{"compound": "Mg6SnSSe6", "space_group": "R3m, #160", "method": "r²SCAN", "C13 [GPa]": 38.21, "C33 [GPa]": 125.9, "C44 [GPa]": 44.45, "ν_H": 0.236, "longitudinal wave speed c_L in a polycrystal [km/s]": 5.294, "aggregate shear-wave velocity V_S [km/s]": 3.113}
{"compound": "MnPt5Sb", "space_group": "P4/mmm, #123", "method": "r²SCAN", "C13 [GPa]": 159.8, "C33 [GPa]": 268.4, "C44 [GPa]": 81.60, "largest atomic spin magnetic moment [Bohr magnetons]": 4.240, "M_orb for the most magnetic atomic species [Bohr magnetons]": 0.032, "ν_H": 0.335}
{"compound": "hexagonal Ni3In", "method": "r²SCAN", "C13 [GPa]": 113.8, "C33 [GPa]": 302.8, "C44 [GPa]": 60.37, "largest atomic spin magnetic moment [Bohr magnetons]": 0.328, "ν_H": 0.332, "longitudinal wave speed c_L in a polycrystal [km/s]": 5.144}
{"compound": "Co3AgAl4", "space_group": "P3m1", "method": "rVV10", "C13 [GPa]": 67.81, "C33 [GPa]": 215.2, "C44 [GPa]": 32.00, "largest atomic spin magnetic moment [Bohr magnetons]": 1.388, "ν_H": 0.354, "longitudinal wave speed c_L in a polycrystal [km/s]": 5.337}
{"compound": "HgFeRh4Al2", "space_group": "P4/mmm, #123", "method": "HSE06", "C13 [GPa]": 155.4, "C33 [GPa]": 291.6, "C44 [GPa]": 104.1, "largest atomic spin magnetic moment [Bohr magnetons]": 3.719, "ν_H": 0.307, "longitudinal wave speed c_L in a polycrystal [km/s]": 5.510}
{"compound": "Ti2NiAl3", "space_group": "R-3m, #166", "system": "at the lattice parameters of Hf2NiAl3", "method": "r²SCAN", "C13 [GPa]": 39.32, "C33 [GPa]": 191.9, "C44 [GPa]": 70.26, "largest atomic spin magnetic moment [Bohr magnetons]": 1.008, "ν_H": 0.182, "longitudinal wave speed c_L in a polycrystal [km/s]": 6.893}
{"compound": "CrSi2", "space_group": "P4/mmm", "expt.": "CrSi2 (P6222): Poisson's ratio = 0.18", "method": "PBEsol", "remark": "not the ground state", "C13 [GPa]": 125.0, "C33 [GPa]": 273.2, "C44 [GPa]": 117.7, "ν_H": 0.275, "longitudinal wave speed c_L in a polycrystal [km/s]": 7.776, "aggregate shear-wave velocity V_S [km/s]": 4.332}
{"compound": "Gd3O", "space_group": "P6322, #182", "method": "PBEsol", "C13 [GPa]": 35.59, "C33 [GPa]": 108.6, "C44 [GPa]": 32.25, "largest atomic spin magnetic moment [Bohr magnetons]": 7.046, "ν_H": 0.269, "longitudinal wave speed c_L in a polycrystal [km/s]": 3.480}
{"compound": "CdMg2ZnS4", "space_group": "P3m1, #156", "method": "r²SCAN", "C13 [GPa]": 43.56, "C33 [GPa]": 112.0, "C44 [GPa]": 18.11, "ν_H": 0.347, "longitudinal wave speed c_L in a polycrystal [km/s]": 5.312, "aggregate shear-wave velocity V_S [km/s]": 2.570}
{"compound": "In3Ga2N5", "space_group": "I-4m2, #119", "method": "r²SCAN", "C13 [GPa]": 131.4, "C33 [GPa]": 219.2, "C44 [GPa]": 99.38, "ν_H": 0.304, "theoretical Vickers hardness (H_v, empirical model) [GPa]": 10.83, "longitudinal wave speed c_L in a polycrystal [km/s]": 6.188}
{"compound": "LiHf2N3", "space_group": "P-3m1, #164", "method": "BEEF-vdW", "C13 [GPa]": 36.96, "C33 [GPa]": 202.8, "C44 [GPa]": 45.42, "ν_H": 0.252, "longitudinal wave speed c_L in a polycrystal [km/s]": 5.159, "aggregate shear-wave velocity V_S [km/s]": 2.972}
{"compound": "Li2CdSnS4", "space_group": "I-42m, #121", "method": "PBEsol", "C13 [GPa]": 32.34, "C33 [GPa]": 45.77, "C44 [GPa]": 19.98, "ν_H": 0.328, "longitudinal wave speed c_L in a polycrystal [km/s]": 4.217, "aggregate shear-wave velocity V_S [km/s]": 2.134}
{"compound": "CdHfN2", "space_group": "P3m1, #156", "method": "vdW-DF-C09", "C13 [GPa]": 98.45, "C33 [GPa]": 343.6, "C44 [GPa]": 8.45, "ν_H": 0.386, "longitudinal wave speed c_L in a polycrystal [km/s]": 4.922, "aggregate shear-wave velocity V_S [km/s]": 2.123}
{"compound": "CsIrS2", "space_group": "R3m, #160", "method": "HSE06", "C13 [GPa]": 37.25, "C33 [GPa]": 110.8, "C44 [GPa]": 30.29, "ν_H": 0.264, "longitudinal wave speed c_L in a polycrystal [km/s]": 4.290, "aggregate shear-wave velocity V_S [km/s]": 2.431}
{"compound": "CsTlZn2P2", "space_group": "P-3m1", "method": "r²SCAN", "C13 [GPa]": 15.55, "C33 [GPa]": 60.11, "C44 [GPa]": 18.30, "ν_H": 0.240, "longitudinal wave speed c_L in a polycrystal [km/s]": 3.753, "aggregate shear-wave velocity V_S [km/s]": 2.195}
{"compound": "Mg5ZnSTe5", "space_group": "P3m1, #156", "method": "PBEsol", "C13 [GPa]": 28.16, "C33 [GPa]": 66.71, "C44 [GPa]": 10.89, "ν_H": 0.352, "longitudinal wave speed c_L in a polycrystal [km/s]": 3.842, "aggregate shear-wave velocity V_S [km/s]": 1.837}
{"compound": "Ni2FeGaN", "space_group": "P4/mmm, #123", "method": "PBEsol", "C13 [GPa]": 130.1, "C33 [GPa]": 405.6, "C44 [GPa]": 76.68, "largest atomic spin magnetic moment [Bohr magnetons]": 1.730, "ν_H": 0.318, "longitudinal wave speed c_L in a polycrystal [km/s]": 6.419}
{"compound": "CsRbIrCl4Br2", "space_group": "I-4m2, #119", "method": "PBEsol", "C13 [GPa]": 9.81, "C33 [GPa]": 16.10, "C44 [GPa]": 8.39, "largest atomic spin magnetic moment [Bohr magnetons]": 0.523, "ν_H": 0.287, "longitudinal wave speed c_L in a polycrystal [km/s]": 2.156}
{"compound": "Ti2InSi", "space_group": "P4/mmm, #123", "system": "at the lattice parameters of Ti2InGa", "method": "PBEsol", "C13 [GPa]": 61.33, "C33 [GPa]": 190.0, "C44 [GPa]": 66.58, "ν_H": 0.334, "longitudinal wave speed c_L in a polycrystal [km/s]": 5.169, "aggregate shear-wave velocity V_S [km/s]": 2.580}
{"compound": "Ag2CoNiAl4", "space_group": "P4mm, #99", "method": "PBEsol", "C13 [GPa]": 121.7, "C33 [GPa]": 145.5, "C44 [GPa]": 67.24, "largest atomic spin magnetic moment [Bohr magnetons]": 0.487, "ν_H": 0.334, "longitudinal wave speed c_L in a polycrystal [km/s]": 5.508}
{"compound": "CaAgAs", "space_group": "P-6m2, #187", "method": "r²SCAN", "C13 [GPa]": 15.93, "C33 [GPa]": 92.30, "C44 [GPa]": 15.91, "ν_H": 0.312, "longitudinal wave speed c_L in a polycrystal [km/s]": 4.200, "aggregate shear-wave velocity V_S [km/s]": 2.196}
{"compound": "CdPbF6", "space_group": "R-3, #148", "method": "PBEsol", "remark": "doubtful: the cell is unstable against strain in DFT", "C13 [GPa]": 37.40, "C33 [GPa]": 99.13}
{"compound": "Ba2BiCl", "space_group": "R-3m, #166", "method": "PBEsol", "C13 [GPa]": 16.94, "C33 [GPa]": 19.23, "C44 [GPa]": 18.27, "ν_H": 0.259, "longitudinal wave speed c_L in a polycrystal [km/s]": 2.599, "aggregate shear-wave velocity V_S [km/s]": 1.482}
{"compound": "Mg2Sc2Co", "space_group": "I4/mmm", "method": "PBEsol", "C13 [GPa]": 53.14, "C33 [GPa]": 52.43, "C44 [GPa]": 48.65, "magnetocrystalline anisotropy energy (positive for an easy axis) [meV/atom]": 0.001, "uniaxial magnetocrystalline anisotropy constant K_u (positive for easy axis) [MJ/m³]": 0.011, "M_orb for the most magnetic atomic species [Bohr magnetons]": 0.034}